Simulation summary

trigonal Bi2Pb2Ca (space group No. 164) | PBEsol | density: 8.352 g/cm³ | mean distance to the nearest neighbour: 3.245 Å | lattice constant a: 5.350 Å | lattice constant c: 6.996 Å | mean distance from the Pb site to its 4 nearest neighbours: 3.202 Å
BaS (space group F-43m) | PBE | density: 3.204 g/cm³ | mean distance to the nearest neighbour: 3.055 Å | lattice constant a: 7.055 Å | shortest distance from Ba to another atom: 3.055 Å [measured: BaS (cubic, Fm-3m): density = 4.376 g/cm³ (298 K)]
YAlO3 (space group R32) | PBE | density: 4.674 g/cm³ | mean distance to the nearest neighbour: 2.025 Å | lattice constant a: 5.379 Å | lattice constant c: 13.94 Å | mean distance from the Y site to its 6 nearest neighbours: 2.278 Å [measured: YAlO3 (orthorhombic, Pnma): density = 5.35 g/cm³ (single crystal, undoped)]
cubic elemental manganese (space group No. 229) | PBE | density: 8.292 g/cm³ | mean distance to the nearest neighbour: 2.427 Å | lattice constant a: 2.802 Å | mean distance from the Mn site to its 8 nearest neighbours: 2.427 Å [measured: Mn (bcc): density = 7.47 g/cm³]
Ga3Al4As7 (space group R3m), R3m order with 14% unlike pairs | PBE | density: 4.225 g/cm³ | mean distance to the nearest neighbour: 2.483 Å | lattice constant a: 4.059 Å | lattice constant c: 69.54 Å
monoclinic NiVGeSi (space group No. 6) | PBEsol | density: 6.482 g/cm³ | mean distance to the nearest neighbour: 2.350 Å | lattice constant a: 5.544 Å | lattice constant b: 3.216 Å | lattice constant c: 6.044 Å | β of the conventional cell: 90.38 °
monoclinic Ni4GeSi3 (space group No. 6) | PBEsol | density: 6.691 g/cm³ | mean distance to the nearest neighbour: 2.280 Å | lattice constant a: 5.193 Å | lattice constant b: 3.337 Å | lattice constant c: 5.609 Å | β of the conventional cell: 90.08 °
monoclinic In3ScO6 (space group No. 8) | PBEsol | density: 6.244 g/cm³ | mean distance to the nearest neighbour: 2.073 Å | lattice constant a: 12.09 Å | lattice constant b: 3.261 Å | lattice constant c: 6.824 Å | β of the conventional cell: 106.4 °
hexagonal Ti4GeSi (space group No. 187) | PBE | density: 5.228 g/cm³ | mean distance to the nearest neighbour: 2.603 Å | lattice constant a: 4.475 Å | lattice constant c: 5.352 Å | mean distance from the Ti site to its first shell of neighbours: 2.833 Å
tetragonal NbBiPb2O6 (space group No. 123) | PBEsol | density: 9.015 g/cm³ | mean distance to the nearest neighbour: 2.221 Å | lattice constant a: 4.217 Å | lattice constant c: 8.412 Å | mean distance from the Pb site to its 12 nearest neighbours: 2.981 Å
orthorhombic TaOS (space group No. 65) | r2SCAN | density: 8.245 g/cm³ | mean distance to the nearest neighbour: 2.180 Å | lattice constant a: 6.736 Å | lattice constant b: 8.541 Å | lattice constant c: 3.207 Å | mean distance from the S site to its 3 nearest neighbours: 2.433 Å
TiHf2S4Se2 (space group P-3m1) | PBE+D3(BJ) | density: 5.978 g/cm³ | mean distance to the nearest neighbour: 2.531 Å | lattice constant a: 3.573 Å | mean distance from the Hf site to its 6 nearest neighbours: 2.588 Å
rhombohedral Sn2ZnMgO6 (space group No. 146) | PBE | density: 5.943 g/cm³ | mean distance to the nearest neighbour: 2.060 Å | lattice constant a: 5.350 Å | lattice constant c: 14.30 Å | mean distance from the Mg site to its 6 nearest neighbours: 2.145 Å
wurtzite tin monocarbide | PBEsol | density: 6.850 g/cm³ | mean distance to the nearest neighbour: 2.173 Å | lattice constant a: 3.549 Å | lattice constant c: 5.811 Å | mean distance from the Sn site to its 4 nearest neighbours: 2.175 Å
monoclinic ScSbSeTe2 (space group No. 12) | PBE+D3(BJ) | density: 5.865 g/cm³ | mean distance to the nearest neighbour: 2.844 Å | lattice constant a: 19.83 Å | lattice constant b: 4.046 Å | lattice constant c: 7.117 Å | β of the conventional cell: 96.51 °
TiPtSe4 (space group P2/m) | PBE+D3(BJ) | density: 7.468 g/cm³ | mean distance to the nearest neighbour: 2.539 Å | lattice constant a: 5.641 Å | lattice constant b: 3.645 Å | lattice constant c: 6.046 Å | β of the conventional cell: 91.62 °
PbGeS3 (space group Cm) | LDA | density: 5.230 g/cm³ | mean distance to the nearest neighbour: 2.395 Å | lattice constant a: 17.35 Å | lattice constant b: 3.527 Å | lattice constant c: 8.313 Å | β of the conventional cell: 110.1 ° [measured: PbGeS3 (monoclinic, P21/c): density = 5.05 g/cm³]
Ga3ScB2N6 (space group P3m1) | rev-vdW-DF2 | density: 4.653 g/cm³ | mean distance to the nearest neighbour: 1.824 Å | lattice constant a: 2.962 Å | lattice constant c: 16.90 Å | mean distance from the Sc site to its 4 nearest neighbours: 2.074 Å
rhombohedral diantimony tritelluride (space group No. 166) | PBE+D3(BJ) | density: 6.614 g/cm³ | mean distance to the nearest neighbour: 3.035 Å | lattice constant a: 4.275 Å | lattice constant c: 29.81 Å | mean distance from the Sb site to its 6 nearest neighbours: 3.079 Å [measured: density = 6.5 g/cm³ (rhombohedral), a = 4.25, c = 30.4 Å (tellurantimony, tellurobismuthite type)]
orthorhombic Sn3HfS4O4 (space group No. 65) | PBE | density: 5.787 g/cm³ | mean distance to the nearest neighbour: 2.252 Å | lattice constant a: 6.884 Å | lattice constant b: 8.723 Å | lattice constant c: 6.948 Å | mean distance from the Sn site to its first shell of neighbours: 2.168 Å
cubic SiGa (space group No. 221) | LDA | density: 5.118 g/cm³ | mean distance to the nearest neighbour: 2.742 Å | lattice constant a: 3.166 Å | shortest distance from Ga to another atom: 2.742 Å
tetragonal Sn2AuCu2Pd (space group No. 107) | PBEsol | density: 10.84 g/cm³ | mean distance to the nearest neighbour: 2.653 Å | lattice constant a: 3.942 Å | lattice constant c: 13.16 Å | mean distance from the Pd site to its 10 nearest neighbours: 2.779 Å
In2GaAlP4 (space group Cm) | PBEsol | density: 4.106 g/cm³ | mean distance to the nearest neighbour: 2.404 Å | lattice constant a: 13.31 Å | lattice constant b: 4.007 Å | lattice constant c: 6.932 Å | β of the conventional cell: 100.0 °
tetragonal CuAgBr2 (space group No. 115) | PBE+D3(BJ) | density: 5.848 g/cm³ | mean distance to the nearest neighbour: 2.648 Å | lattice constant a: 4.036 Å | lattice constant c: 5.773 Å | mean distance from the Br site to its 4 nearest neighbours: 2.648 Å